Calculated properties

[B2GP-PLYP-D3(BJ)//ωB97X-D3(BJ)] I⁻ production by DEA to gas-phase SiF2BrI with SiF2Br as the neutral fragment (remark: not checked against measurements): thermodynamic threshold energy at 0 K = 0.30 eV
[B2GP-PLYP-D3(BJ)//ωB97X-D3(BJ)] gas-phase dissociative electron attachment e⁻ + SiPh(OMe)2 → SiPh(OMe)⁻ + OCH3 (remark: not checked against measurements): thermodynamic threshold energy at 0 K = 2.81 eV
[r²SCAN-D4//ωB97X-D3(BJ)] the gas-phase dissociative ionization e⁻ + OsOCl3 → OsCl3⁺ + O + 2 e⁻ (remark: not checked against measurements): thermodynamic threshold energy at 0 K = 14.00 eV
[PBE0-D3(BJ)//ωB97X-D3(BJ)] gas-phase dissociative ionization e⁻ + CuCp → Cu⁺ + Cp + 2 e⁻ (remark: not checked against measurements): thermodynamic threshold energy at 0 K = 10.13 eV
[r²SCAN-D4//ωB97X-D3(BJ)] gas-phase ion-pair formation e⁻ + MgCp(NHMe) → MgCp⁻ + NHMe⁺ (rearranged) + e⁻ (remark: not checked against measurements): thermodynamic threshold energy at 0 K = 8.34 eV
[ωB97M-V//ωB97X-D3(BJ)] gas-phase dissociative ionization e⁻ + tBuNH2 → (CH3)2CNH2⁺ + CH3 + 2 e⁻, parent molecule: tert-butylamine: thermodynamic threshold energy at 0 K = 8.65 eV
[CCSD(T)//ωB97X-D3(BJ)] gas-phase dissociative ionization e⁻ + SiCl2(OEt) → SiCl(OEt)⁺ + Cl + 2 e⁻ (remark: not checked against measurements): thermodynamic threshold energy at 0 K = 11.65 eV
[ωB97M-V//ωB97X-D3(BJ)] gas-phase dissociative electron attachment e⁻ + Rh(C5Me5)(cod) → Rh(C5Me5)⁻ + cod, cod: 1,5-cyclooctadiene (remark: not checked against measurements): thermodynamic threshold energy at 0 K = 3.16 eV
[PBE0-D3(BJ)//ωB97X-D3(BJ)] MnO + Cl⁺ + 2e⁻ channel in the electron ionization of gas-phase MnOCl (remark: not checked against measurements): thermodynamic threshold energy at 0 K = 16.69 eV
[CCSD(T)//ωB97X-D3(BJ)] gas-phase dissociative ionization e⁻ + EtCp → C5H4 (SMILES [C]1C=CC=C1) + C2H5⁺ + 2 e⁻, parent molecule: ethylcyclopentadienyl radical (remark: not checked against measurements): thermodynamic threshold energy at 0 K = 12.51 eV
[ωB97M-V//ωB97X-D3(BJ)] the gas-phase dissociative electron attachment e⁻ + Mo(NtBu)F → Mo(NtBu)⁻ + F (remark: not checked against measurements): thermodynamic threshold energy at 0 K = 5.40 eV
[r²SCAN-D4//ωB97X-D3(BJ)] W(CO)(NH3)⁻ + CO⁺ ion-pair channel of gas-phase W(CO)2(NH3) under electron impact (remark: not checked against measurements): thermodynamic threshold energy at 0 K = 15.78 eV